Calculated properties

When Ca$_{2}$Y$_{3}$Se$_{6}$ (C2/m) is calculated with r2SCAN+rVV10, the mean atomic volume is 26.5 Å3/atom.

We ran r2SCAN+U on Na$_{2}$Mn$_{2}$Cl$_{3}$F$_{3}$ (R32) and found that its principal EFG component V$_{zz}$ at the Na site is 0.68 ×10²¹ V/m², its asymmetry parameter of the electric field gradient at Na is 0.00, its modulus of the sodium nuclear quadrupole coupling e²Qq/h is 1.70 MHz, its highest NQR transition frequency for Na is 0.852 MHz, its principal EFG component V$_{zz}$ at the Mn site is -0.33 ×10²¹ V/m² and its asymmetry parameter of the electric field gradient at Mn is 0.00.

When C$_{16}$H$_{13}$ClO$_{2}$ (P2$_{1}$) is calculated with r2SCAN+rVV10, the calculated VBM–CBM gap is 2.16 eV.

When ScVRh$_{2}$Sb$_{2}$ (Pmn2$_{1}$) is calculated with r2SCAN meta-GGA, the effective mass of electrons along the crystallographic c axis is 0.94 m_e, the m$_{e}$*[100] is 1.1 m_e and the electron mass parallel to the b-axis is 5.7 m_e.

When Nb$_{2}$CoIr$_{9}$ (P4/mmm) is calculated with r2SCAN meta-GGA, the Nb-4d N(E$_{F}$) per eV per Nb atom is 0.27, the Co-3d N(E$_{F}$) per eV per Co atom is 0.74 and the Ir-5d N(E$_{F}$) per eV per Ir atom is 0.55.

When Ce2CmO6 (P-3m1) is calculated with r2SCAN meta-GGA, the magnitude of the Cm spin magnetic moment with spin-orbit coupling is 5.60 Bohr magnetons and the net spin moment μ$_{S}$ from a spin-orbit calculation is 5.81 μB per formula unit.

We ran r2SCAN meta-GGA on ZrRh$_{2}$IrB (P4/mmm) (remark: metallic, and in good metals electrons carry most of the heat) and found that its Pugh's ratio B/G is 2.29, its speed of longitudinal sound waves is 5.76 km s⁻¹, its sound velocity v$_{T}$ (shear mode) is 3.03 km s⁻¹, its Debye-averaged speed of sound is 3.38 km s⁻¹, its Θ$_{D}$ is 418 K and its amorphous limit of the lattice thermal conductivity is 1.1 W m⁻¹ K⁻¹.

When Sr$_{2}$CaPt$_{7}$Si$_{2}$ (R$\bar{3}$m) is calculated with r2SCAN meta-GGA, the reflectivity at 450 nm is 51 %, the reflectivity at 550 nm is 53 %, the reflectivity at 633 nm is 62 % and the reflectivity at 650 nm is 64 %.

We ran r2SCAN meta-GGA on U$_{2}$IrC$_{2}$ (I4/mmm) (remark: metallic, and in good metals electrons carry most of the heat) and found that its Pugh's ratio B/G is 2.99, its speed of longitudinal sound waves is 4.16 km s⁻¹, its sound velocity v$_{T}$ (shear mode) is 2.00 km s⁻¹, its Debye-averaged speed of sound is 2.25 km s⁻¹, its Θ$_{D}$ is 270 K and its amorphous limit of the lattice thermal conductivity is 0.74 W m⁻¹ K⁻¹.

We ran r2SCAN+rVV10 on barium silver nitride (Ba₈AgN₂) (C2/m, #12) and found that its elastic constant C$_{11}$ is 10.3 GPa, its elastic constant C$_{12}$ is 7.2 GPa, its elastic constant C$_{13}$ is 5.2 GPa, its elastic constant C$_{22}$ is 9.0 GPa, its elastic constant C$_{23}$ is 5.9 GPa and its elastic constant C$_{33}$ is 11.8 GPa.

When Fe3O4F2 (C2/m) is calculated with HSE06 hybrid DFT, the calculated direct gap E$_{g}$^dir is 1.54 eV.

When Sc12Ni5Zn (Immm) is calculated with r2SCAN meta-GGA, the smallest nickel–nickel separation d$_{min}$ is 2.29 Å, the d$_{NN}$(Sc–Ni) is 2.51 Å and the d$_{NN}$(Sc–Zn) is 2.97 Å.